Relaxed structures from a DFT study of the etch step (*CH2)SiF3 + HF(g) + NH3(g) → *CH3 + NH3(g) + SiF4(g) (HF breaking the last Si-C back bond, with NH3 as the proton's relay) on α-cristobalite SiO2(101) with 4.9 single silanols per nm²

They can include metastable forms, forms that only their symmetry keeps from distorting, and reference structures, such as a clean host or a free molecule. Many lattices were held, and may come from another functional. Learned potentials proposed many of the starting structures, and made any amorphous part.

A slab (1 C, 4 F, 21 H, 1 N, 63 O and 33 Si atoms), relaxed in r2SCAN+rVV10 with the first 40 atoms held:
123
Lattice="12.8567 0 0 -2.0524 12.6918 0 0 0 27.5" pbc="T T F"
H 7.08 2.814 6
H 3.353 5.987 6
H -0.375 9.16 6
H 8.755 12.333 6
H 1.73 0.184 6.474
H 10.859 3.357 6.474
H 7.132 6.53 6.474
H 3.405 9.703 6.474
O 5.86 1.102 7.332
O 2.133 4.275 7.332
O 11.262 7.448 7.332
O 7.535 10.621 7.332
Si 6.589 2.542 7.355
Si 2.862 5.715 7.355
Si -0.866 8.888 7.355
Si 8.264 12.061 7.355
Si 2.254 0.295 7.843
O 9.267 0.518 7.773
Si 11.383 3.467 7.843
O 5.539 3.691 7.773
Si 7.656 6.64 7.843
O 1.812 6.864 7.773
Si 3.929 9.813 7.843
O 10.941 10.037 7.773
O 0 2.816 7.898
O 9.129 5.989 7.898
O 5.402 9.162 7.898
O 1.675 12.335 7.898
Si 5.232 0.017 8.345
O 2.383 1.84 8.29
Si 1.505 3.19 8.345
O 11.512 5.013 8.29
Si 10.634 6.363 8.345
O 7.785 8.186 8.29
Si 6.907 9.536 8.345
O 4.058 11.358 8.29
O 7.806 2.577 8.414
O 4.078 5.75 8.414
O 0.351 8.923 8.414
O 9.481 12.096 8.414
Si 5.378 4.893 8.849
Si 9.107 1.722 8.851
O 10.41 2.677 8.865
O 6.681 5.847 8.867
Si 1.649 8.064 8.851
O 2.953 9.019 8.868
Si 10.777 11.238 8.853
O -0.772 12.189 8.868
O 5.269 0.631 9.836
O 1.539 3.829 9.825
O 10.679 6.998 9.824
O 6.909 10.164 9.833
O 5.183 4.309 10.344
O 1.443 7.477 10.343
O 8.92 1.169 10.353
O 10.542 10.681 10.351
Si 4.646 0.399 11.304
O 0.129 2.138 11.257
Si 0.896 3.566 11.275
O 9.211 5.347 11.25
Si 10.02 6.752 11.269
O 5.502 8.509 11.305
Si 6.278 9.935 11.301
O 1.784 11.686 11.315
O 3.623 1.613 11.62
O -0.138 4.755 11.623
O 9.011 7.963 11.597
O 5.273 11.137 11.673
Si 9.434 1.357 11.877
Si 5.701 4.503 11.864
Si 1.951 7.655 11.868
Si 11.081 10.837 11.871
O -0.302 10.194 11.979
O 10.907 0.724 12.064
O 7.171 3.863 12.067
O 3.428 7.031 12.058
O 5.837 6.067 12.248
O 9.57 2.923 12.291
O 2.062 9.215 12.279
O -1.638 12.391 12.308
O 5.8 0.417 12.43
Si 12.448 1.086 12.373
O 2.066 3.588 12.391
Si 8.706 4.281 12.365
O 11.181 6.744 12.394
Si 4.962 7.42 12.376
O 7.473 9.943 12.394
Si 1.216 10.588 12.361
O 8.402 0.593 12.84
Si 3.393 2.738 12.763
O 4.669 3.728 12.841
Si -0.356 5.885 12.768
O 0.937 6.853 12.842
Si 8.783 9.071 12.759
O 10.073 10.039 12.854
Si 5.083 12.263 12.852
O -0.127 1.704 13.857
O 8.953 4.906 13.853
O 5.2 7.982 13.887
O 1.376 11.115 13.893
H 12.42 2.599 14.042
H 8.667 5.815 14.017
H 6.595 2.405 14.145
H 1.318 12.056 14.093
O 3.175 2.018 14.208
O -0.588 5.151 14.203
O 8.524 8.288 14.167
H 4.458 8.395 14.341
H 2.25 1.951 14.479
H 11.35 5.15 14.499
H 7.615 8.342 14.487
H 3.995 10.87 14.532
C 4.896 11.49 14.499
H 5.765 10.868 14.733
F -0.014 8.825 14.924
N 6.492 2.17 15.128
F 2.556 8.679 15.126
H 4.805 12.279 15.249
H 5.519 2.361 15.35
H 7.046 2.851 15.637
Si 1.202 8.892 15.898
F 1.243 10.239 16.681
F 1.074 7.726 16.93

A slab (1 C, 4 F, 21 H, 1 N, 63 O and 33 Si atoms), relaxed in r2SCAN+rVV10 with the first 40 atoms held:
123
Lattice="12.8567 0 0 -2.0524 12.6918 0 0 0 27.5" pbc="T T F"
H 7.08 2.814 6
H 3.353 5.987 6
H -0.375 9.16 6
H 8.755 12.333 6
H 1.73 0.184 6.474
H 10.859 3.357 6.474
H 7.132 6.53 6.474
H 3.405 9.703 6.474
O 5.86 1.102 7.332
O 2.133 4.275 7.332
O 11.262 7.448 7.332
O 7.535 10.621 7.332
Si 6.589 2.542 7.355
Si 2.862 5.715 7.355
Si -0.866 8.888 7.355
Si 8.264 12.061 7.355
Si 2.254 0.295 7.843
O 9.267 0.518 7.773
Si 11.383 3.467 7.843
O 5.539 3.691 7.773
Si 7.656 6.64 7.843
O 1.812 6.864 7.773
Si 3.929 9.813 7.843
O 10.941 10.037 7.773
O 0 2.816 7.898
O 9.129 5.989 7.898
O 5.402 9.162 7.898
O 1.675 12.335 7.898
Si 5.232 0.017 8.345
O 2.383 1.84 8.29
Si 1.505 3.19 8.345
O 11.512 5.013 8.29
Si 10.634 6.363 8.345
O 7.785 8.186 8.29
Si 6.907 9.536 8.345
O 4.058 11.358 8.29
O 7.806 2.577 8.414
O 4.078 5.75 8.414
O 0.351 8.923 8.414
O 9.481 12.096 8.414
Si 5.377 4.889 8.849
Si 9.109 1.722 8.851
O 10.409 2.68 8.863
O 6.678 5.849 8.866
Si 1.651 8.068 8.852
O 2.957 9.018 8.868
Si 10.775 11.237 8.852
O -0.774 12.187 8.867
O 5.249 0.641 9.835
O 1.544 3.84 9.818
O 10.679 7.008 9.823
O 6.91 10.165 9.832
O 5.179 4.284 10.334
O 10.522 10.662 10.339
O 8.946 1.157 10.354
O 1.46 7.501 10.358
O 0.142 2.128 11.226
O 9.205 5.342 11.207
Si 4.601 0.387 11.294
Si 0.894 3.562 11.262
Si 10.006 6.748 11.26
O 5.48 8.533 11.313
Si 6.274 9.949 11.296
O 1.764 11.663 11.257
O 3.587 1.599 11.641
O -0.146 4.755 11.598
O 8.99 7.952 11.603
O 5.275 11.16 11.656
Si 9.445 1.384 11.879
Si 5.681 4.493 11.859
Si 1.933 7.701 11.891
Si 11.069 10.83 11.855
O -0.321 10.176 11.959
O 10.911 0.762 12.128
O 7.16 3.89 12.082
O 3.403 7.075 12.145
O 5.798 6.068 12.199
O 9.571 2.953 12.255
Si 8.693 4.302 12.346
O 2.038 9.246 12.339
O -1.644 12.389 12.258
O 5.772 0.419 12.413
Si 12.469 1.096 12.37
O 2.055 3.613 12.384
O 11.163 6.736 12.396
Si 4.958 7.43 12.375
O 7.461 9.958 12.396
Si 1.18 10.631 12.373
Si -0.372 5.872 12.746
O 8.384 0.631 12.829
Si 3.364 2.738 12.773
O 4.648 3.727 12.838
O 0.897 6.885 12.848
Si 8.764 9.071 12.753
O 10.05 10.048 12.846
Si 5.072 12.302 12.803
O -0.143 1.794 13.824
O 8.872 5.017 13.804
O 1.264 11.369 13.791
O 5.138 7.986 13.902
H 0.761 1.727 14.171
O 2.982 2.096 14.211
H 9.735 4.901 14.222
O -0.659 5.152 14.179
H 6.049 8.121 14.203
O 8.391 8.338 14.161
H -0.379 4.231 14.267
H 8.721 7.439 14.287
H 4.207 10.701 14.426
C 4.902 11.548 14.474
H 3.543 1.406 14.59
H 1.595 10.901 14.6
H 5.884 11.15 14.763
H 1.895 7.36 14.873
H 3.51 7.658 15.056
N 2.591 7.778 15.487
F 4.886 0.446 15.61
H 2.402 9.074 15.663
F 2.3 10.168 15.79
Si 4.329 12.643 15.811
F 7.251 1.27 15.873
H 2.577 7.273 16.366
F 4.413 11.984 17.237

A slab (1 C, 4 F, 21 H, 1 N, 63 O and 33 Si atoms), relaxed in r2SCAN+rVV10 with the first 40 atoms held:
123
Lattice="12.8567 0 0 -2.0524 12.6918 0 0 0 27.5" pbc="T T F"
H 7.08 2.814 6
H 3.353 5.987 6
H -0.375 9.16 6
H 8.755 12.333 6
H 1.73 0.184 6.474
H 10.859 3.357 6.474
H 7.132 6.53 6.474
H 3.405 9.703 6.474
O 5.86 1.102 7.332
O 2.133 4.275 7.332
O 11.262 7.448 7.332
O 7.535 10.621 7.332
Si 6.589 2.542 7.355
Si 2.862 5.715 7.355
Si -0.866 8.888 7.355
Si 8.264 12.061 7.355
Si 2.254 0.295 7.843
O 9.267 0.518 7.773
Si 11.383 3.467 7.843
O 5.539 3.691 7.773
Si 7.656 6.64 7.843
O 1.812 6.864 7.773
Si 3.929 9.813 7.843
O 10.941 10.037 7.773
O 0 2.816 7.898
O 9.129 5.989 7.898
O 5.402 9.162 7.898
O 1.675 12.335 7.898
Si 5.232 0.017 8.345
O 2.383 1.84 8.29
Si 1.505 3.19 8.345
O 11.512 5.013 8.29
Si 10.634 6.363 8.345
O 7.785 8.186 8.29
Si 6.907 9.536 8.345
O 4.058 11.358 8.29
O 7.806 2.577 8.414
O 4.078 5.75 8.414
O 0.351 8.923 8.414
O 9.481 12.096 8.414
Si 9.108 1.72 8.849
Si 10.775 11.24 8.847
O 10.409 2.678 8.864
Si 5.376 4.889 8.85
O 6.68 5.844 8.866
Si 1.653 8.067 8.852
O 2.952 9.025 8.868
O -0.77 12.186 8.868
O 5.272 0.631 9.839
O 1.552 3.832 9.824
O 10.653 6.999 9.83
O 6.91 10.179 9.824
O 8.941 1.133 10.342
O 5.164 4.278 10.329
O 10.525 10.678 10.34
O 1.476 7.498 10.359
O 0.15 2.114 11.218
Si 4.648 0.395 11.302
Si 0.906 3.545 11.267
O 9.235 5.345 11.284
Si 10.016 6.761 11.293
O 5.527 8.502 11.286
Si 6.297 9.925 11.295
O 1.796 11.676 11.311
O 3.621 1.596 11.639
O -0.125 4.735 11.624
O 9.018 7.971 11.659
O 5.276 11.123 11.671
Si 5.71 4.489 11.841
Si 11.086 10.838 11.846
Si 9.46 1.358 11.86
Si 1.986 7.673 11.885
O -0.302 10.17 11.926
O 7.171 3.829 12.01
O 10.928 0.718 12.083
O 3.456 7.064 12.115
O 9.593 2.924 12.223
O 5.843 6.052 12.183
O 2.06 9.227 12.339
Si 1.197 10.589 12.345
O -1.592 12.394 12.271
O 5.802 0.405 12.435
Si 12.471 1.081 12.354
O 2.062 3.559 12.399
Si 8.687 4.259 12.362
O 11.211 6.752 12.389
Si 5.017 7.426 12.396
O 7.498 9.976 12.372
O 8.416 0.6 12.827
Si 3.406 2.741 12.767
O 4.679 3.729 12.839
Si -0.341 5.873 12.752
O 0.936 6.879 12.843
Si 8.795 9.108 12.801
Si 5.106 12.271 12.81
O 10.095 10.074 12.863
O -0.193 1.782 13.817
O 8.726 4.86 13.863
O 5.351 7.995 13.859
O 1.266 11.148 13.88
H 1.065 12.077 14.044
H 0.696 1.746 14.194
O 3.076 2.046 14.204
O -0.606 5.203 14.209
H 9.561 5.172 14.226
H -0.43 4.259 14.3
O 8.579 8.473 14.27
H 7.689 8.136 14.444
H 4.649 8.255 14.515
H 4.229 10.695 14.464
C 4.934 11.538 14.491
H 3.809 1.759 14.763
H 0.916 7.884 14.755
H 5.905 11.113 14.777
H 0.859 9.482 15.171
N 1.203 8.566 15.455
H 2.503 8.653 15.504
F 3.609 8.791 15.525
F 4.942 0.47 15.562
Si 4.381 12.64 15.819
F 7.309 1.25 15.957
H 0.787 8.313 16.344
F 4.338 11.952 17.233

A slab (1 C, 4 F, 21 H, 1 N, 63 O and 33 Si atoms), relaxed in r2SCAN+rVV10 with the first 40 atoms held:
123
Lattice="12.8567 0 0 -2.0524 12.6918 0 0 0 27.5" pbc="T T F"
H 7.08 2.814 6
H 3.353 5.987 6
H -0.375 9.16 6
H 8.755 12.333 6
H 1.73 0.184 6.474
H 10.859 3.357 6.474
H 7.132 6.53 6.474
H 3.405 9.703 6.474
O 5.86 1.102 7.332
O 2.133 4.275 7.332
O 11.262 7.448 7.332
O 7.535 10.621 7.332
Si 6.589 2.542 7.355
Si 2.862 5.715 7.355
Si -0.866 8.888 7.355
Si 8.264 12.061 7.355
Si 2.254 0.295 7.843
O 9.267 0.518 7.773
Si 11.383 3.467 7.843
O 5.539 3.691 7.773
Si 7.656 6.64 7.843
O 1.812 6.864 7.773
Si 3.929 9.813 7.843
O 10.941 10.037 7.773
O 0 2.816 7.898
O 9.129 5.989 7.898
O 5.402 9.162 7.898
O 1.675 12.335 7.898
Si 5.232 0.017 8.345
O 2.383 1.84 8.29
Si 1.505 3.19 8.345
O 11.512 5.013 8.29
Si 10.634 6.363 8.345
O 7.785 8.186 8.29
Si 6.907 9.536 8.345
O 4.058 11.358 8.29
O 7.806 2.577 8.414
O 4.078 5.75 8.414
O 0.351 8.923 8.414
O 9.481 12.096 8.414
Si 1.642 8.064 8.848
Si 10.778 11.239 8.849
Si 9.108 1.721 8.852
O 10.41 2.675 8.864
Si 5.379 4.893 8.855
O 6.681 5.849 8.865
O 2.954 9.013 8.871
O -0.77 12.189 8.868
O 5.262 0.627 9.839
O 1.56 3.826 9.826
O 10.68 7.02 9.815
O 6.927 10.13 9.847
O 1.354 7.496 10.331
O 10.554 10.68 10.347
O 8.935 1.155 10.356
O 5.204 4.321 10.358
O 0.172 2.082 11.204
O 9.267 5.324 11.212
Si 4.656 0.362 11.306
Si 0.917 3.519 11.267
Si 10.045 6.744 11.267
Si 6.335 9.908 11.334
O 1.846 11.619 11.32
O 5.535 8.506 11.395
O -0.133 4.688 11.63
O 9.023 7.932 11.64
O 3.61 1.543 11.657
O 5.348 11.145 11.668
O 3.423 6.959 11.822
Si 1.95 7.604 11.828
Si 9.466 1.37 11.873
Si 5.714 4.514 11.886
Si -1.748 10.83 11.858
O -0.275 10.178 11.963
O 10.932 0.723 12.077
O 7.196 3.906 12.087
O 9.601 2.934 12.255
O 5.802 6.066 12.317
O 2.081 9.149 12.313
O -1.59 12.384 12.301
O 5.832 0.406 12.412
Si 12.478 1.073 12.352
O 2.071 3.523 12.402
Si 8.736 4.296 12.352
O 11.232 6.738 12.367
Si 4.88 7.398 12.385
O 7.529 9.931 12.424
Si 1.248 10.527 12.357
Si 3.414 2.704 12.773
O 4.691 3.688 12.834
Si -0.341 5.838 12.753
O 0.968 6.794 12.836
Si 8.837 9.051 12.803
Si 5.129 12.281 12.809
O 8.429 0.623 12.859
O 10.107 10.056 12.852
O -0.194 1.796 13.806
O 8.913 5.002 13.811
O 4.62 7.938 13.864
O 1.405 11.076 13.893
H 0.998 11.926 14.098
H 0.685 1.738 14.203
O 3.109 2.027 14.225
H 9.812 5.016 14.17
O -0.7 5.145 14.183
O 8.658 8.357 14.249
H -0.423 4.228 14.299
H 8.544 7.4 14.281
H 4.198 10.643 14.267
C 4.899 11.47 14.444
H 5.15 8.249 14.624
H 3.873 1.808 14.774
H 5.837 10.995 14.759
F 5.468 1.004 15.409
H 2.421 7.971 15.406
H 2.221 9.597 15.394
N 2.605 8.821 15.931
Si 4.26 12.414 15.856
H 4.012 8.925 16.12
F 5.061 8.961 16.169
F 3.248 11.59 16.747
F 7.443 0.271 16.798
H 2.096 8.776 16.807

A slab (1 C, 4 F, 21 H, 1 N, 63 O and 33 Si atoms), relaxed in r2SCAN+rVV10 with the first 40 atoms held:
123
Lattice="12.8567 0 0 -2.0524 12.6918 0 0 0 27.5" pbc="T T F"
H 7.08 2.814 6
H 3.353 5.987 6
H -0.375 9.16 6
H 8.755 12.333 6
H 1.73 0.184 6.474
H 10.859 3.357 6.474
H 7.132 6.53 6.474
H 3.405 9.703 6.474
O 5.86 1.102 7.332
O 2.133 4.275 7.332
O 11.262 7.448 7.332
O 7.535 10.621 7.332
Si 6.589 2.542 7.355
Si 2.862 5.715 7.355
Si -0.866 8.888 7.355
Si 8.264 12.061 7.355
Si 2.254 0.295 7.843
O 9.267 0.518 7.773
Si 11.383 3.467 7.843
O 5.539 3.691 7.773
Si 7.656 6.64 7.843
O 1.812 6.864 7.773
Si 3.929 9.813 7.843
O 10.941 10.037 7.773
O 0 2.816 7.898
O 9.129 5.989 7.898
O 5.402 9.162 7.898
O 1.675 12.335 7.898
Si 5.232 0.017 8.345
O 2.383 1.84 8.29
Si 1.505 3.19 8.345
O 11.512 5.013 8.29
Si 10.634 6.363 8.345
O 7.785 8.186 8.29
Si 6.907 9.536 8.345
O 4.058 11.358 8.29
O 7.806 2.577 8.414
O 4.078 5.75 8.414
O 0.351 8.923 8.414
O 9.481 12.096 8.414
Si 9.107 1.725 8.844
Si 5.379 4.898 8.844
O 10.41 2.678 8.864
O 6.684 5.847 8.867
Si 1.645 8.066 8.851
O 2.957 9.011 8.868
Si 10.773 11.237 8.854
O -0.773 12.186 8.867
O 1.558 3.789 9.844
O 10.695 6.993 9.826
O 6.946 10.121 9.847
O 5.292 0.594 9.862
O 8.901 1.19 10.347
O 5.18 4.339 10.346
O 1.39 7.492 10.338
O 10.502 10.683 10.345
O 0.082 2.109 11.249
O 9.158 5.37 11.215
Si 4.657 0.298 11.323
Si 0.906 3.501 11.288
Si 10.025 6.74 11.261
Si 6.309 9.919 11.312
O 1.803 11.589 11.254
O 5.464 8.539 11.361
O -0.099 4.715 11.631
O 9.034 7.96 11.597
O 5.372 11.196 11.614
O 3.646 1.522 11.658
Si 9.407 1.421 11.864
Si 5.672 4.548 11.868
Si 1.91 7.643 11.862
O -0.332 10.182 11.908
Si 11.06 10.842 11.858
O 3.387 6.999 11.968
O 10.841 0.72 12.07
O 7.134 3.884 12.098
O 9.565 2.985 12.268
O 5.792 6.1 12.304
O 2.034 9.186 12.325
O -1.693 12.39 12.305
Si 12.389 1.081 12.386
O 2.057 3.449 12.429
Si 8.675 4.327 12.352
O 11.164 6.667 12.403
Si 4.878 7.439 12.404
O 7.481 9.905 12.43
Si 1.173 10.564 12.353
O 5.772 0.273 12.51
O 8.291 0.772 12.829
Si 3.428 2.671 12.771
O 4.645 3.744 12.823
Si -0.354 5.832 12.772
O 0.909 6.834 12.84
Si 8.807 9.048 12.767
Si 5.152 12.241 12.843
O 10.069 10.047 12.863
O 8.875 4.961 13.842
O 1.163 11.268 13.799
O -0.251 1.7 13.865
O 4.955 7.985 13.928
H -0.365 2.644 14.026
H 8.651 5.894 13.975
H 6.687 2.263 14.079
O 8.603 8.177 14.132
O -0.574 5.067 14.191
H 5.463 10.34 14.248
O 3.466 2.036 14.272
H 4.248 8.537 14.293
H 3.164 1.127 14.41
H 1.811 10.956 14.459
C 5.363 11.408 14.464
H 11.407 5.164 14.58
H 5.2 2.199 14.839
H 8.053 8.547 14.827
H 6.337 11.758 14.821
N 6.221 2.334 14.987
F 3.206 10.265 15.218
H 6.397 3.26 15.368
H 6.577 1.578 15.635
F 2.8 12.527 15.678
Si 4.122 11.589 15.839
F 6.992 0.308 16.44
F 4.348 10.838 17.226

A slab (1 C, 18 H, 63 O and 32 Si atoms), relaxed in r2SCAN+rVV10 with the first 40 atoms held:
114
Lattice="12.8567 0 0 -2.0524 12.6918 0 0 0 27.5" pbc="T T F"
H 7.08 2.814 6
H 3.353 5.987 6
H -0.375 9.16 6
H 8.755 12.333 6
H 1.73 0.184 6.474
H 10.859 3.357 6.474
H 7.132 6.53 6.474
H 3.405 9.703 6.474
O 5.86 1.102 7.332
O 2.133 4.275 7.332
O 11.262 7.448 7.332
O 7.535 10.621 7.332
Si 6.589 2.542 7.355
Si 2.862 5.715 7.355
Si -0.866 8.888 7.355
Si 8.264 12.061 7.355
Si 2.254 0.295 7.843
O 9.267 0.518 7.773
Si 11.383 3.467 7.843
O 5.539 3.691 7.773
Si 7.656 6.64 7.843
O 1.812 6.864 7.773
Si 3.929 9.813 7.843
O 10.941 10.037 7.773
O 0 2.816 7.898
O 9.129 5.989 7.898
O 5.402 9.162 7.898
O 1.675 12.335 7.898
Si 5.232 0.017 8.345
O 2.383 1.84 8.29
Si 1.505 3.19 8.345
O 11.512 5.013 8.29
Si 10.634 6.363 8.345
O 7.785 8.186 8.29
Si 6.907 9.536 8.345
O 4.058 11.358 8.29
O 7.806 2.577 8.414
O 4.078 5.75 8.414
O 0.351 8.923 8.414
O 9.481 12.096 8.414
Si 9.106 1.722 8.849
O 10.409 2.677 8.865
Si 5.377 4.891 8.852
O 6.68 5.847 8.866
Si 1.65 8.067 8.855
O 2.956 9.018 8.868
Si 10.777 11.239 8.853
O -0.772 12.189 8.867
O 5.273 0.634 9.833
O 1.549 3.827 9.823
O 10.68 6.999 9.824
O 6.905 10.16 9.836
O 8.916 1.161 10.349
O 5.176 4.309 10.347
O 1.443 7.513 10.361
O 10.544 10.685 10.353
O 0.132 2.134 11.248
O 9.205 5.344 11.237
Si 4.639 0.382 11.292
Si 0.903 3.56 11.271
Si 10.017 6.746 11.266
O 5.504 8.493 11.308
Si 6.281 9.919 11.304
O 1.805 11.653 11.29
O 3.605 1.583 11.612
O -0.13 4.754 11.604
O 9.01 7.96 11.596
O 5.269 11.112 11.693
Si 9.436 1.358 11.869
Si 5.692 4.478 11.873
Si 1.938 7.671 11.895
Si 11.084 10.84 11.872
O -0.299 10.199 11.984
O 10.906 0.719 12.055
O 7.171 3.86 12.055
O 3.417 7.045 12.074
O 9.573 2.922 12.277
O 5.811 6.042 12.276
O -1.64 12.394 12.316
O 5.799 0.414 12.415
Si 12.445 1.09 12.369
O 2.07 3.577 12.389
Si 8.702 4.277 12.355
O 11.174 6.73 12.393
Si 4.958 7.406 12.381
O 2.053 9.219 12.358
O 7.473 9.933 12.399
Si 1.214 10.605 12.383
O 8.404 0.592 12.837
Si 3.384 2.705 12.762
O 4.671 3.683 12.843
Si -0.362 5.868 12.76
O 0.918 6.85 12.846
Si 8.788 9.066 12.76
Si 5.081 12.271 12.834
O 10.075 10.038 12.853
O -0.144 1.722 13.85
O 8.963 4.9 13.841
O 5.217 7.966 13.895
O 1.356 11.213 13.879
H 12.421 2.628 14.018
H 8.673 5.806 14.014
H 1.219 12.156 14.027
O 3.135 1.956 14.186
O -0.608 5.099 14.175
O 8.536 8.29 14.173
H 4.589 8.599 14.253
H 2.212 1.948 14.47
H 11.329 5.111 14.473
H 7.617 8.301 14.468
C 4.878 11.546 14.508
H 3.953 10.963 14.562
H 5.731 10.91 14.764
H 4.809 12.334 15.262

A slab (1 C, 4 F, 21 H, 1 N, 63 O and 33 Si atoms), relaxed in r2SCAN+rVV10 with the first 40 atoms held:
123
Lattice="12.8567 0 0 -2.0524 12.6918 0 0 0 27.5" pbc="T T F"
H 7.08 2.814 6
H 3.353 5.987 6
H -0.375 9.16 6
H 8.755 12.333 6
H 1.73 0.184 6.474
H 10.859 3.357 6.474
H 7.132 6.53 6.474
H 3.405 9.703 6.474
O 5.86 1.102 7.332
O 2.133 4.275 7.332
O 11.262 7.448 7.332
O 7.535 10.621 7.332
Si 6.589 2.542 7.355
Si 2.862 5.715 7.355
Si -0.866 8.888 7.355
Si 8.264 12.061 7.355
Si 2.254 0.295 7.843
O 9.267 0.518 7.773
Si 11.383 3.467 7.843
O 5.539 3.691 7.773
Si 7.656 6.64 7.843
O 1.812 6.864 7.773
Si 3.929 9.813 7.843
O 10.941 10.037 7.773
O 0 2.816 7.898
O 9.129 5.989 7.898
O 5.402 9.162 7.898
O 1.675 12.335 7.898
Si 5.232 0.017 8.345
O 2.383 1.84 8.29
Si 1.505 3.19 8.345
O 11.512 5.013 8.29
Si 10.634 6.363 8.345
O 7.785 8.186 8.29
Si 6.907 9.536 8.345
O 4.058 11.358 8.29
O 7.806 2.577 8.414
O 4.078 5.75 8.414
O 0.351 8.923 8.414
O 9.481 12.096 8.414
Si 1.652 8.063 8.833
Si 9.108 1.722 8.853
O 10.41 2.678 8.864
Si 5.377 4.894 8.85
O 6.681 5.847 8.865
O 2.95 9.023 8.865
Si 10.779 11.236 8.856
O -0.774 12.192 8.865
O 5.228 0.621 9.846
O 1.518 3.848 9.821
O 10.685 7.003 9.824
O 6.915 10.18 9.826
O 1.47 7.386 10.284
O 8.936 1.17 10.361
O 5.175 4.331 10.352
O 10.585 10.654 10.35
Si 4.62 0.481 11.335
O 0.172 2.179 11.305
Si 0.893 3.624 11.289
O 9.176 5.401 11.251
Si 10.006 6.789 11.265
O 5.456 8.583 11.304
Si 6.275 9.98 11.291
O 1.692 11.825 11.459
O 3.676 1.759 11.64
O -0.152 4.81 11.644
O 9.018 8.023 11.576
O 5.294 11.211 11.643
Si 1.994 7.697 11.775
Si 9.458 1.41 11.879
Si 5.712 4.578 11.86
Si -1.745 10.848 11.874
O 2.146 9.282 11.966
O 10.925 0.781 12.094
O 7.157 3.897 12.061
O 3.434 7.02 12.072
O -0.282 10.198 12.062
O 5.88 6.15 12.199
O -1.617 12.415 12.242
O 9.566 2.978 12.253
O 5.822 0.501 12.417
Si 12.474 1.107 12.397
O 2.08 3.724 12.388
Si 8.688 4.325 12.366
O 11.155 6.768 12.409
Si 4.967 7.475 12.382
O 7.462 9.983 12.392
Si 1.262 10.572 12.389
Si -0.331 5.988 12.744
Si 3.399 2.872 12.779
O 0.923 7.01 12.779
Si 8.781 9.116 12.75
Si 5.099 12.342 12.799
O 8.422 0.652 12.858
O 4.652 3.898 12.885
O 10.069 10.086 12.856
O -0.212 1.725 13.888
O 8.93 4.927 13.855
O 5.147 8.016 13.894
O 1.548 10.886 13.947
H 8.753 5.862 14.02
H 0.691 1.787 14.228
O 3.029 2.229 14.221
H 2.848 5.865 14.249
O 8.515 8.329 14.154
O -0.333 5.406 14.269
H 4.321 8.383 14.321
H 7.592 8.332 14.439
H 1.931 10.114 14.422
H 4.137 10.755 14.356
H 11.852 4.756 14.502
C 4.883 11.554 14.453
H 3.669 1.648 14.653
H 5.83 11.078 14.737
F 2.87 8.701 14.853
H 2.567 7.403 15.02
H 1.43 6.02 15.065
N 2.422 6.278 15.079
F 5.087 0.754 15.483
Si 4.349 12.615 15.825
H 2.872 5.892 15.904
F 7.49 0.994 16.215
F 4.009 11.798 17.128

A slab (1 C, 3 F, 17 H, 63 O and 33 Si atoms), relaxed in r2SCAN+rVV10 with the first 40 atoms held:
117
Lattice="12.8567 0 0 -2.0524 12.6918 0 0 0 27.5" pbc="T T F"
H 7.08 2.814 6
H 3.353 5.987 6
H -0.375 9.16 6
H 8.755 12.333 6
H 1.73 0.184 6.474
H 10.859 3.357 6.474
H 7.132 6.53 6.474
H 3.405 9.703 6.474
O 5.86 1.102 7.332
O 2.133 4.275 7.332
O 11.262 7.448 7.332
O 7.535 10.621 7.332
Si 6.589 2.542 7.355
Si 2.862 5.715 7.355
Si -0.866 8.888 7.355
Si 8.264 12.061 7.355
Si 2.254 0.295 7.843
O 9.267 0.518 7.773
Si 11.383 3.467 7.843
O 5.539 3.691 7.773
Si 7.656 6.64 7.843
O 1.812 6.864 7.773
Si 3.929 9.813 7.843
O 10.941 10.037 7.773
O 0 2.816 7.898
O 9.129 5.989 7.898
O 5.402 9.162 7.898
O 1.675 12.335 7.898
Si 5.232 0.017 8.345
O 2.383 1.84 8.29
Si 1.505 3.19 8.345
O 11.512 5.013 8.29
Si 10.634 6.363 8.345
O 7.785 8.186 8.29
Si 6.907 9.536 8.345
O 4.058 11.358 8.29
O 7.806 2.577 8.414
O 4.078 5.75 8.414
O 0.351 8.923 8.414
O 9.481 12.096 8.414
Si 5.376 4.891 8.849
Si 1.65 8.065 8.847
Si 10.778 11.237 8.849
Si 9.108 1.721 8.852
O 10.409 2.678 8.865
O 6.679 5.849 8.867
O 2.955 9.02 8.868
O -0.772 12.188 8.868
O 5.253 0.642 9.835
O 1.518 3.841 9.821
O 10.685 7.005 9.821
O 6.924 10.16 9.835
O 5.172 4.305 10.34
O 1.453 7.481 10.339
O 10.556 10.643 10.335
O 8.936 1.152 10.353
O 9.223 5.361 11.25
Si 4.645 0.412 11.31
O 0.182 2.137 11.285
Si 0.906 3.584 11.291
Si 10.044 6.757 11.275
O 5.54 8.518 11.345
Si 6.318 9.938 11.31
O 1.835 11.672 11.331
O 9.033 7.972 11.608
O 3.621 1.606 11.665
O -0.138 4.76 11.659
O 5.307 11.142 11.67
Si -1.741 10.824 11.842
Si 9.478 1.366 11.868
Si 5.719 4.48 11.853
Si 1.977 7.66 11.857
O 7.193 3.847 12.008
O 3.449 7.011 12.031
O -0.272 10.16 11.971
O 10.941 0.721 12.061
O -1.592 12.38 12.231
O 9.595 2.93 12.254
Si 8.715 4.278 12.347
O 5.847 6.046 12.25
O 2.119 9.219 12.265
O 5.837 0.45 12.403
Si 12.485 1.071 12.38
O 2.107 3.638 12.369
O 11.202 6.748 12.398
Si 4.979 7.402 12.364
O 7.51 9.962 12.403
Si 1.241 10.575 12.353
O 8.443 0.601 12.846
Si 3.396 2.763 12.784
Si -0.326 5.905 12.8
O 0.951 6.898 12.838
Si 8.823 9.085 12.765
Si 5.115 12.3 12.797
O 4.705 3.718 12.853
O 10.117 10.048 12.854
O 8.925 4.869 13.846
O 1.368 11.238 13.837
O -0.234 1.67 13.877
O 5.173 8.038 13.861
H 8.779 5.808 14.011
H 0.654 1.849 14.212
O 3.012 2.137 14.227
O 8.574 8.332 14.19
O -0.465 5.291 14.286
H 4.08 10.787 14.365
H 11.628 4.733 14.466
H 7.656 8.349 14.484
C 4.877 11.536 14.46
H 4.777 7.553 14.59
H 0.859 10.847 14.552
H 3.658 1.578 14.676
H 5.794 10.996 14.727
F 5.182 0.794 15.526
Si 4.442 12.641 15.832
F 7.628 0.989 16.157
F 4.133 11.847 17.16
